DFT results

Calculations on CaSi4O4 (I4_1/amd) with DFT-PBEsol yield a directionally averaged hole effective mass (harmonic mean) of 0.838 m_0.

With SCAN, we obtain for Mn3Se4 (P6_3/m) (opposite spins on successive (0001) layers) a DOS near EF (about ±0.4 eV) of 0.457 states/eV per atom and a max. atomic spin moment ms of 4.034 Bohr magnetons.

Calculations on ordered In0.5Al0.5As (P3m1) (-2% (11-20) biaxial strain) with DFT-HSE06 yield a cell volume per atom of 24.9 A^3/atom.

With DFT-HSE06, we obtain for Ti2Rh4Ni2B (I4/mmm) an E_form of -0.75 eV atom⁻¹.

Calculations on PbZn2SeTe2 (P3m1) with MS2 yield a calculated E_gap of 0.63 eV.

With PBEsol+SOC, we obtain for NpSn3 (P4/mmm) (+0.5% (100) biaxial strain) a magnetic moment per atom of 0.00 μB per atom.

With DFT-r2SCAN, we obtain for ordered Ag2Si0.5Ge0.5S3 (P1) (-1% uniaxial deformation along [100]) a lattice parameter a of 6.464 angstrom, a lattice constant b of 6.661 angstrom, a lattice parameter c of 7.027 angstrom, a density of 4.647 g cm⁻³, an average nearest-neighbor distance of 2.267 angstrom and a shortest S–neighbor distance in the first coordination shell of 2.077 angstrom.

With WC, we obtain for Li2Se2SbPS2 (Pm) (remark: doubtful: it includes the strain energy of another functional's geometry) an E_form of -0.68 eV atom⁻¹.

With r2SCAN+D3(BJ), we obtain for C10H8As3O6V (C2) (remark: doubtful) a directionally averaged hole effective mass (harmonic mean) of 4.241 m_0.

Calculations on ordered In0.5Al0.5S (I4/mcm) with DFT (LDA) yield a DOS near EF (about ±0.2 eV) of 0.063 states/eV per atom.

Calculations on V6MnCo (Cmmm) (Cmmm-ordered) with SOGGA yield a DOS near EF (about ±0.4 eV) of 0.914 states/eV per atom.

Calculations on vanadium(III) oxyfluoride (P4_12_12) with DFT-PBEsol yield a calculated E_gap of 0.00 eV.